crystal & system & theory & remark & result \\
\hline
amorphous In-Ga-Zn-O (In:Ga:Zn = 2:1:3) & O atom (bonded to 1 In and 3 Zn; 2.54 Å from the defect) at an O vacancy holding one H (charge +1; as H on metal; the missing O was bonded to 2 In and 2 Zn; nearest metals Zn at 1.8 Å, In at 2.0 Å, In at 2.5 Å, Zn at 2.7 Å and In at 3.5 Å) & r2SCAN & such values missed their lab check; a learned potential made the glass & ¹⁷O quadrupole coupling constant (C_Q) 1.38 MHz; electric field gradient asymmetry parameter 0.86 \\
amorphous form of InGaZnO$_4$ & O atom (bonded to 2 In and 1 Ga; 2.56 Å from the defect) at interstitial H (charge +1; as a hydroxyl; nearest metals Ga at 2.6 Å, In at 2.7 Å, In at 2.7 Å, Ga at 3.0 Å and Zn at 3.4 Å) & LAK on r²SCAN geometries & such values missed their lab check; a learned potential made the glass; includes a lasting rearrangement of the glass & ¹⁷O quadrupole coupling constant (C_Q) 3.91 MHz \\
amorphous form of Ga$_2$O$_3$ & O atom (neighbours Ga at 1.88 Å (which has 5 O), Ga at 1.89 Å (4 O), Ga at 1.95 Å (4 O); 2.91 Å from the defect) at an O vacancy (charge 0; the missing O was bonded to 3 Ga; nearest metals Ga at 2.1 Å, Ga at 2.1 Å, Ga at 2.3 Å, Ga at 3.0 Å and Ga at 3.2 Å) & LAK on r²SCAN geometries & such values missed their lab check; a learned potential made the glass & ¹⁷O quadrupole coupling constant (C_Q) 4.32 MHz; electric field gradient asymmetry parameter 0.45 \\
amorphous In-Ga-Zn oxide (In:Ga:Zn = 2:1:2) & O atom (bonded to 1 In, 1 Ga and 1 Zn at 1.84 to 2.11 Å), defect-free, quenched sample 5 & r2SCAN & such values missed their lab check; a learned potential made the glass & ¹⁷O quadrupole coupling constant (C_Q) 5.55 MHz; electric field gradient asymmetry parameter 0.68 \\
amorphous In-Ga-Zn oxide (In:Ga:Zn = 1:3:6) & O atom (bonded to 3 Ga; to 2 Ga and 1 Zn without the defect; 1.95 Å from the defect) at an O vacancy (charge +2; the missing O was bonded to 2 Ga and 1 Zn; nearest metals Ga at 1.6 Å, Ga at 2.0 Å, Zn at 2.4 Å, Ga at 3.3 Å and Zn at 3.3 Å) & r2SCAN & such values missed their lab check; a learned potential made the glass; includes a lasting rearrangement of the glass & ¹⁷O quadrupole coupling constant (C_Q) 6.96 MHz; electric field gradient asymmetry parameter 0.51 \\
amorphous In-Zn oxide (In:Zn = 1:2) & O atom (bonded to 1 In and 2 Zn; 3.54 Å from the defect) at an O vacancy (charge 0; the missing O was bonded to 1 In and 3 Zn; nearest metals Zn at 1.5 Å, Zn at 1.7 Å, Zn at 1.8 Å, In at 2.8 Å and In at 2.9 Å) & r2SCAN & such values missed their lab check; a learned potential made the glass & ¹⁷O quadrupole coupling constant (C_Q) 3.14 MHz; electric field gradient asymmetry parameter 0.21 \\
amorphous Ga-Zn oxide (Ga:Zn = 5:1) & O atom (bonded to 3 Ga; 2.16 Å from the defect) at an O vacancy (charge +2; the missing O was bonded to 3 Ga; nearest metals Ga at 2.2 Å, Ga at 2.3 Å, Ga at 2.4 Å, Ga at 2.9 Å and Ga at 3.3 Å) & HSE06 on r²SCAN geometries & such values missed their lab check; a learned potential made the glass & ¹⁷O quadrupole coupling constant (C_Q) 6.35 MHz \\
amorphous Ga-Zn mixed oxide with a molar Ga-to-Zn ratio of 1:1 & O atom (bonded to 3 Ga and 1 Zn; to 2 Ga and 1 Zn without the defect; 3.28 Å from the defect) at an O vacancy (charge 0; the missing O was bonded to 2 Ga and 1 Zn; nearest metals Ga at 1.5 Å, Ga at 1.7 Å, Ga at 3.5 Å, Ga at 3.6 Å and Zn at 3.6 Å) & HSE06 on r²SCAN geometries & such values missed their lab check; a learned potential made the glass; includes a lasting rearrangement of the glass & ¹⁷O quadrupole coupling constant (C_Q) -1.47 MHz \\
amorphous In-Zn mixed oxide with a molar In-to-Zn ratio of 1:5 & O atom (bonded to 4 Zn at 1.97 to 2.04 Å), quenched, defect-free, sample ID 6 & HSE06 on r²SCAN geometries & such values missed their lab check; a learned potential made the glass & ¹⁷O quadrupole coupling constant (C_Q) 2.80 MHz \\
amorphous In-Ga-Zn-O (In:Ga:Zn = 1:3:2) & O atom (bonded to 2 Ga and 2 Zn; 3.99 Å from the defect) at interstitial H (charge +1; as a hydroxyl; nearest metals Zn at 2.3 Å, Ga at 2.3 Å, Zn at 2.8 Å, Ga at 2.9 Å and Ga at 3.0 Å) & r2SCAN & such values missed their lab check; a learned potential made the glass; includes a lasting rearrangement of the glass; the sign means little, as η is near 1 & ¹⁷O quadrupole coupling constant (C_Q) 3.27 MHz; electric field gradient asymmetry parameter 0.92 \\
amorphous In-Ga mixed oxide with a molar In-to-Ga ratio of 2:1 & O atom (bonded to 3 In and 1 Ga; 3.12 Å from the defect) at interstitial H (charge +1; as a hydroxyl; nearest metals In at 2.3 Å, Ga at 2.4 Å, Ga at 2.7 Å, In at 3.0 Å and In at 3.2 Å) & r2SCAN & such values missed their lab check; a learned potential made the glass; the sign means little, as η is near 1 & ¹⁷O quadrupole coupling constant (C_Q) 2.30 MHz; electric field gradient asymmetry parameter 0.95 \\
amorphous In-Ga-Zn oxide (In:Ga:Zn = 2:3:1) & O atom (bonded to 3 Ga at 1.86 to 1.90 Å), defect-free, quenched sample 8 & HSE06 on r²SCAN geometries & such values missed their lab check; a learned potential made the glass & ¹⁷O quadrupole coupling constant (C_Q) 6.15 MHz \\